Compound & Space group & Case & Functional & Workfunction [eV] \\
\hline
NbFeGe & Amm2 & (010) slab, Fe termination above Ge & r2SCAN meta-GGA & 4.30 \\
BiIrO$_4$ & P2$_1$/c & (10$\bar{1}$) slab, Bi termination above IrO & r2SCAN meta-GGA & 5.10 \\
C14 HfFe$_2$ & P6$_3$/mmc & (10$\bar{1}$1) slab, half a plane of Hf termination above HfFe & r2SCAN meta-GGA & 3.76 \\
BaRh$_2$GeP & I4mm & (001) slab, half a plane of Ba termination above P & r2SCAN meta-GGA & 1.73 \\
half-Heusler MgCuSb & F-43m & (110) surface, ending in MgCuSb over MgCuSb & r2SCAN meta-GGA & 3.92 \\
BaPt$_2$Sb$_2$ & C2/m & (11$\bar{1}$) slab, Sb termination above Pt and Sb & r2SCAN meta-GGA & 4.67 \\
ordered Mg$_{0.5}$Zn$_{0.5}$Ag & Fm$\bar{3}$m & (110) slab, MgAg$_2$Zn termination above MgAg$_2$Zn & r2SCAN meta-GGA & 4.32 \\
filled skutterudite CeRu4P12 & - & (110) surface, ending in 2 P over Ru2P2 & r2SCAN meta-GGA & 4.82 \\
Ca$_2$PdAuAs$_2$ & P$\bar{6}$m2 & (10$\bar{1}$2) slab, AuAs termination above Ca & r2SCAN meta-GGA & 4.05 \\
La$_2$Rh$_3$Sn$_5$ & Ibam & (010) slab, Sn termination above LaRh & r2SCAN meta-GGA & 3.87 \\
Fe$_5$Ga$_2$B$_2$ & Cmce & (110) slab, Fe termination above B & r2SCAN meta-GGA & 4.61 \\
AgIrSbO$_6$ & P$\bar{3}$1c & (0001) slab, 3 O termination above IrSb & r2SCAN meta-GGA & 7.92 \\
Sm$_9$Ga$_4$ & I4/m & (001) slab, Sm$_9$Ga$_4$ termination above Sm$_9$Ga$_4$ & r2SCAN meta-GGA & 3.28 \\
Ti$_5$TaC$_4$ & C2/m & (001) slab, half a plane of Ti termination above Ti and C & r2SCAN meta-GGA & 3.11 \\
TiNiCuIn & F-43m & (100) surface, ending in half a plane of NiCu over TiIn & r2SCAN meta-GGA & 4.31 \\
Ca$_3$AuAl$_3$Si$_2$ & P$\bar{6}$2m & (10$\bar{1}$1) slab, Ca termination above Al & r2SCAN meta-GGA & 2.79 \\